First-principles data

InGaZnO₄ (amorphous, low density, 5.53 g/cm³), O atom (bonded to 1 In and 2 Ga; 3.88 Å from the defect) at an O vacancy (charge 0; the missing O was bonded to 3 In and 1 Zn; nearest metals In at 1.7 Å, Zn at 2.0 Å, In at 2.5 Å, In at 2.9 Å and In at 2.9 Å) by LAK on r2SCAN geometries (remark: such values missed their lab check; a learned potential made the glass) => C_Q(¹⁷O) 5.61 MHz